Computed values

Task: estimate the HISS result for Ba3IrO7 (space group P4/mbm).
Answer: largest local spin magnetic moment μ_spin 0.973 μB

Q: What does r2SCAN+SOC give for a neutral Ta vacancy (site 3 of 5) in Ta11Nb (space group C2/m) (36-atom cell)?
A: The density of states within about 0.4 eV of the Fermi energy is 1.258 states/eV per atom.